Calculated properties

PBEsol on HSE06 geometries run on 4H-SiC in P63mc, Ir on Si's site, 4H polytype, charge -1, spin 1, on the hexagonal site of Si, about Cs symmetry, nucleus: Si with 4 C at 1.84 to 1.89 Å, 3.12 Å from the atom with the most spin (remark: the ground state is unsure; the isotropic part lacks core polarization) finished: Fermi-contact hyperfine coupling a for silicon-29 = -12.3 MHz, axial component b of the ²⁹Si hyperfine tensor (A∥ = a + 2b) = -0.83 MHz
r²SCAN+rVV10 run on clean Si(001)-2×1, band of the antisymmetric deformation of SiH3 bonded to Sn (2 modes per cell) at the reacting site after the step SiH4(g) → SiH3* + H* (at the two atoms of one dimer (bare Si and bare Sn)), 2.4 nm² cell (remark: not checked against measurements; the product may have lower forms) finished: out-of-plane IR intensity per cell = 6.9 km/mol